First-principles data

Q: What does r2SCAN give for Rb$_{2}$Cu(H$_{2}$P$_{2}$O$_{7}$)$_{2}$·2H$_{2}$O(0 1 0) surface in #2 (outermost layer half a layer of O, subsurface H)?
A: The surface energy σ is 0.29 J m⁻².

Task: estimate the r2SCAN with HSE06 band edges result for Cl incorporated on the O sublattice (ClO) in YBiO$_{4}$ in #13 (4g site (0.24, 0.06, 0.57), chemical potentials set by the decomposition products).
Answer: formation energy (E$_{F}$ = E$_{g}$/2) 2.39 eV

Task: estimate the r2SCAN with HSE06 band edges result for the Cu vacancy (VCu) in CuNbS$_{3}$ in #62 (growth conditions giving the lowest defect formation energy) (remark: further charges may be stable).
Answer: defect formation energy of the +1 charge state for E$_{F}$ at the valence band edge 1.25 eV and defect formation energy of the -1 charge state for E$_{F}$ at the valence band edge 1.43 eV

Task: estimate the r2SCAN result for the (100) surface plane of Au1 Er1 Ni4 in F-43m (half a plane of Au termination above 2 Ni).
Answer: Δz of surface Au (positive away from the slab center) -0.22 Å

Task: estimate the HSE06 result for AlPSe$_{3}$S(0 0 1) surface in #1 (outermost layer half a layer of P, subsurface 2 Se, from the bulk band edges).
Answer: electron affinity (EA) 4.21 eV

Q: What does r2SCAN give for Na$_{2}$MgCl$_{4}$(1 1 1) surface in #55 (outermost layer 2 Cl, subsurface Na)?
A: The theoretical E$_{g}$(surface) is 5.50 eV.

Q: What does r2SCAN give for the neutral Si vacancy (VSi) in Hf$_{2}$CuSi$_{4}$ in #63 (4c position, (x, y, z) = (0, 0.48, 0.25), silicon-rich environment)?
A: The ΔE$_{f}$ without atomic relaxation is 1.47 eV and the total moment difference (final − initial) is 0.0 μ_B.

Task: estimate the HSE06 result for the (100) surface of CuNbF6 in Fm-3m (ending in F over CuNbF4, from the bulk band edges).
Answer: ionisation energy 6.26 eV

Task: estimate the r2SCAN+rVV10 result for Li$_{2}$SeBr$_{6}$ in #162.
Answer: E$_{exfol}$ 11.7 meV/Å^2, exfoliation energy per atom 49 meV/atom, exfoliation energy E$_{exf}$ referenced to a more stable stacking sequence 12.8 meV/Å^2 and monolayer ionization potential 7.54 eV

Task: estimate the r2SCAN+U result for the (100) surface of Sr2NbMoO6 in C2/m (ending in Sr2O2 over 2 O, from the bulk band edges).
Answer: ionisation energy 2.50 eV

Q: What does r2SCAN+rVV10 give for GeAsTe$_{2}$(1 0 1) surface in #47 (outermost layer 2 Te, subsurface GeAs and, on the other side, outermost layer GeAs, subsurface 2 Te)?
A: The mean specific surface energy is 0.24 J m⁻² and the average isotropic surface stress (positive = tensile) is 0.9 N/m.

Q: What does r2SCAN with HSE06 band edges give for Ag on the La site (AgLa) in La$_{3}$AgO$_{6}$ in #10 (2n site at (0.39, 0.5, 0.23)) (remark: further charges may be stable)?
A: The unpaired electron number in the q = 0 state is 0.00 and the unpaired electron number in the q = -1 state is 1.